{"formula": "Ca5VO6", "sg": "C2/m, no. 12", "xc": "r2SCAN+D3(BJ)", "remark": "not the ground state", "largest on-site spin moment [Bohr magnetons]": 2.417}